The (110) surface of FeAl in Imma (9.6 Å film) was studied in DFT-r2SCAN, where its mean distance to the nearest neighbour equals 2.482 Å, its distance between the film's outermost nuclei equals 8.725 Å and its shortest distance between two atoms equals 2.397 Å.

Within DFT-PBEsol, the (001) surface of Mg2YGa4 in C2/c (11.5 Å film) is found to have a mean distance to the nearest neighbour of 2.633 Å, a distance between the film's outermost nuclei of 10.84 Å and a shortest distance between two atoms of 2.454 Å.

A (010)-oriented surface of KTl2Br3 in Immm (6.5 Å film) was studied in DFT-HSE06, where its mean distance to the nearest neighbour equals 3.152 Å, its distance between the film's outermost nuclei equals 3.404 Å and its shortest distance between two atoms equals 3.124 Å.

A (10-11)-oriented surface of Ti2Au2C in R-3m (10.5 Å film) was studied in DFT-r2SCAN, where its mean distance to the nearest neighbour equals 2.357 Å, its distance between the film's outermost nuclei equals 9.485 Å and its shortest distance between two atoms equals 2.051 Å.

Within DFT-HSE06, a (10-10)-oriented surface of In5AlAs6 in P31m (12.7 Å film) is found to have a mean distance to the nearest neighbour of 2.559 Å, a distance between the film's outermost nuclei of 11.24 Å and a shortest distance between two atoms of 2.460 Å.

Within DFT-PBEsol, a (11-20)-oriented surface of Na2Ta2SeS3 in P3m1 (8.5 Å film) is found to have a mean distance to the nearest neighbour of 2.529 Å, a distance between the film's outermost nuclei of 10.10 Å and a shortest distance between two atoms of 2.294 Å.

Within r2SCAN+rVV10, a sheet of CoSeS in P3m1 (1 layer) is found to have a mean distance to the nearest neighbour of 2.263 Å, a height between the outermost atoms of 2.688 Å and a lattice constant a of 3.221 Å.

The (001) surface of Sr5Sn2 in C2/c (12.6 Å film) was studied in DFT-r2SCAN, where its mean distance to the nearest neighbour equals 3.354 Å, its distance between the film's outermost nuclei equals 11.36 Å and its shortest distance between two atoms equals 3.206 Å.

The (010) surface of Pb4SnS2Se3 in Cm (8.5 Å film) was studied in DFT-r2SCAN, where its mean distance to the nearest neighbour equals 2.757 Å, its distance between the film's outermost nuclei equals 6.789 Å and its shortest distance between two atoms equals 2.635 Å.

A (001)-oriented surface of Hf2TiN2 in C2/m (16.9 Å film) was studied in DFT-r2SCAN, where its mean distance to the nearest neighbour equals 2.075 Å, its distance between the film's outermost nuclei equals 15.58 Å and its shortest distance between two atoms equals 1.882 Å.

Within DFT-r2SCAN, a (110)-oriented surface of IrCo2Al in P4/mmm (3.7 Å film) is found to have a mean distance to the nearest neighbour of 2.497 Å, a distance between the film's outermost nuclei of 2.177 Å and a shortest distance between two atoms of 2.490 Å.

Within DFT-r2SCAN, a (001)-oriented surface of Y4Ga2N in I4/mmm (7.4 Å film) is found to have a mean distance to the nearest neighbour of 2.566 Å, a distance between the film's outermost nuclei of 4.808 Å and a shortest distance between two atoms of 2.320 Å.

Within DFT-PBEsol, a (100)-oriented surface of HgGeSe in P21/m (15.7 Å film) is found to have a mean distance to the nearest neighbour of 2.701 Å, a distance between the film's outermost nuclei of 14.87 Å and a shortest distance between two atoms of 2.540 Å.

A (100)-oriented surface of SrCaSi4 in I-4m2 (8.6 Å film) was studied in DFT-r2SCAN, where its mean distance to the nearest neighbour equals 2.572 Å, its distance between the film's outermost nuclei equals 6.614 Å and its shortest distance between two atoms equals 2.306 Å.

Within DFT-r2SCAN, a (001)-oriented surface of YRu4Sn6 in I-42m (9.8 Å film) is found to have a mean distance to the nearest neighbour of 2.668 Å, a distance between the film's outermost nuclei of 8.909 Å and a shortest distance between two atoms of 2.586 Å.

A (11-20)-oriented surface of Na2CdSTe in P3m1 (4.6 Å film) was studied in DFT-HSE06, where its mean distance to the nearest neighbour equals 2.611 Å, its distance between the film's outermost nuclei equals 3.333 Å and its shortest distance between two atoms equals 2.444 Å.